DFT results

Within r²SCAN, triclinic LaCuW2O8 (space group P-1, No. 2) is found to have a nearest neighbours (W–O) of 1.75 Å, a nearest neighbours (Cu–O) of 1.86 Å and a nearest neighbours (La–O) of 2.42 Å.
Within r²SCAN, orthorhombic LaAuOSe (space group Cmme, No. 67) is found to have a nearest neighbours (La–O) of 2.40 Å and a nearest neighbours (Au–Se) of 2.49 Å.
rock-salt ytterbium monoselenide (space group Fm-3m, No. 225) was studied in r2SCAN+rVV10, where its nearest neighbours (Yb–Se) equals 2.89 Å.
Within r2SCAN+rVV10, rhombohedral Bi2Ge3Te6 (space group R-3m, No. 166) is found to have a nearest neighbours (Ge–Te) of 2.98 Å and a nearest neighbours (Bi–Te) of 3.04 Å.
Within r²SCAN, tetragonal Ta8W (space group I4/mmm, No. 139) is found to have a nearest neighbours (Ta–W) of 2.80 Å and a nearest neighbours (Ta–Ta) of 2.83 Å.
Within r2SCAN+rVV10, erniggliite (Tl2SnAs2S6) is found to have a nearest neighbours (As–S) of 2.25 Å, a nearest neighbours (Sn–S) of 2.57 Å and a nearest neighbours (Tl–S) of 3.21 Å.
C4H12BKO12Sr (space group P1) was studied in r2SCAN+rVV10, where its nearest neighbours (H–O) equals 0.97 Å, its nearest neighbours (H–C) equals 1.09 Å, its nearest neighbours (C–O) equals 1.24 Å, its nearest neighbours (B–O) equals 1.45 Å, its nearest neighbours (Sr–O) equals 2.53 Å and its nearest neighbours (K–O) equals 2.74 Å.
Within r2SCAN+rVV10, Ho2CdS4 spinel is found to have a nearest neighbours (Cd–S) of 2.55 Å and a nearest neighbours (Ho–S) of 2.71 Å.
orthorhombic CaTiN2 (space group Pmmn, No. 59) was studied in r²SCAN, where its nearest neighbours (Ti–N) equals 1.83 Å and its nearest neighbours (Ca–N) equals 2.37 Å.
tetragonal potassium manganese chloride (space group P4/mbm, No. 127) was studied in r2SCAN+U, where its nearest neighbours (Mn–Cl) equals 2.53 Å and its nearest neighbours (K–Cl) equals 3.20 Å.
cubic praseodymium phosphide (space group Fm-3m, No. 225) was studied in r2SCAN+rVV10, where its nearest neighbours (Pr–P) equals 2.97 Å.
tetragonal CsMgSb (space group P4/nmm, No. 129) was studied in r2SCAN+rVV10, where its nearest neighbours (Mg–Sb) equals 2.93 Å and its nearest neighbours (Cs–Sb) equals 3.82 Å.
rhombohedral ordered SrSe0.75S0.25 (space group R-3m, No. 166) was studied in r2SCAN+rVV10, where its nearest neighbours (Sr–S) equals 3.04 Å and its nearest neighbours (Sr–Se) equals 3.11 Å.
orthorhombic Na2Li2B2O5 (space group Cmcm, No. 63) was studied in r²SCAN, where its nearest neighbours (B–O) equals 1.35 Å, its nearest neighbours (Li–O) equals 1.88 Å and its nearest neighbours (Na–O) equals 2.31 Å.
rhombohedral Sr3Sc4O9 (space group R3, No. 146) was studied in r²SCAN, where its nearest neighbours (Sc–O) equals 2.05 Å and its nearest neighbours (Sr–O) equals 2.50 Å.
Within r²SCAN, Li2Cu2O(SO4)2 (space group P42) is found to have a nearest neighbours (S–O) of 1.46 Å, a nearest neighbours (Li–O) of 1.90 Å and a nearest neighbours (Cu–O) of 1.92 Å.
Within r2SCAN+U, monoclinic SrMoSiO5 (space group C2/c, No. 15) is found to have a nearest neighbours (Si–O) of 1.64 Å, a nearest neighbours (Mo–O) of 1.91 Å and a nearest neighbours (Sr–O) of 2.46 Å.
hexagonal NiTa3S6 (space group P6_322, No. 182) was studied in r²SCAN, where its nearest neighbours (Ni–S) equals 2.41 Å and its nearest neighbours (Ta–S) equals 2.46 Å.
Within r²SCAN, La6Ge2RuS14 (space group P3) is found to have a nearest neighbours (Ge–S) of 2.18 Å, a nearest neighbours (Ru–S) of 2.50 Å and a nearest neighbours (La–S) of 2.81 Å.
Within r2SCAN+rVV10, hexagonal TlV3O6(SeO3)2 (space group P6_3, No. 173) is found to have a nearest neighbours (V–O) of 1.65 Å, a nearest neighbours (Se–O) of 1.71 Å and a nearest neighbours (Tl–O) of 2.87 Å.
monoclinic strontium cobalt tungstate (space group C2/m, No. 12) was studied in r2SCAN+U, where its nearest neighbours (W–O) equals 1.92 Å, its nearest neighbours (Co–O) equals 2.09 Å and its nearest neighbours (Sr–O) equals 2.53 Å.
Within r2SCAN+U, γ-manganese oxyhydroxide (space group P2_1/c, No. 14) is found to have a nearest neighbours (O–H) of 1.01 Å and a nearest neighbours (Mn–O) of 1.89 Å.
Within r²SCAN, SrCu2(BO3)2 (space group I4/mcm) is found to have a nearest neighbours (B–O) of 1.36 Å, a nearest neighbours (Cu–O) of 1.92 Å and a nearest neighbours (Sr–O) of 2.63 Å.
Within r2SCAN+rVV10, TaS3 (space group P21/m) is found to have a nearest neighbours (S–S) of 2.30 Å and a nearest neighbours (Ta–S) of 2.45 Å.
tetragonal Ni(VO)2(PO4)2·4H2O (space group I4/m, No. 87) was studied in r2SCAN+U, where its nearest neighbours (H–O) equals 0.98 Å, its nearest neighbours (P–O) equals 1.54 Å, its nearest neighbours (V–O) equals 1.60 Å and its nearest neighbours (Ni–O) equals 2.05 Å.
Within r²SCAN, Sr2TiO(AsO4)2 (space group Cc) is found to have a nearest neighbours (As–O) of 1.66 Å, a nearest neighbours (Ti–O) of 1.73 Å and a nearest neighbours (Sr–O) of 2.55 Å.
Sm2SCl4 (space group C2/c) was studied in r²SCAN, where its nearest neighbours (Sm–Cl) equals 2.77 Å and its nearest neighbours (Sm–S) equals 2.79 Å.
SrCaLaBiO6 (space group Pc) was studied in r²SCAN, where its nearest neighbours (Bi–O) equals 2.09 Å, its nearest neighbours (Ca–O) equals 2.29 Å, its nearest neighbours (La–O) equals 2.39 Å and its nearest neighbours (Sr–O) equals 2.49 Å.
Within r2SCAN+rVV10, monoclinic ScSbS3 (space group P2_1/m, No. 11) is found to have a nearest neighbours (Sb–S) of 2.50 Å and a nearest neighbours (Sc–S) of 2.57 Å.
orthorhombic Ca2BN2H (space group Pnma, No. 62) was studied in r²SCAN, where its nearest neighbours (B–N) equals 1.32 Å, its nearest neighbours (Ca–N) equals 2.33 Å and its nearest neighbours (Ca–H) equals 2.35 Å.
Within r²SCAN, orthorhombic BaSbO2Cl (space group Cmcm, No. 63) is found to have a nearest neighbours (Sb–O) of 2.08 Å, a nearest neighbours (Ba–O) of 2.73 Å and a nearest neighbours (Ba–Cl) of 3.18 Å.
Within r²SCAN, monoclinic MgZn2(AsO4)2 (space group P2_1/c, No. 14) is found to have a nearest neighbours (As–O) of 1.68 Å, a nearest neighbours (Zn–O) of 1.96 Å and a nearest neighbours (Mg–O) of 2.02 Å.